DFT results

| Crystal | Space group | Functional | Result |
|---|---|---|---|
| La2Zr2O5S2 | #139 | HSE06 | computed band gap 3.27 eV |
| NaAuNpSe3 | #63 | r2SCAN+rVV10 | volume 24.6 Å³/atom |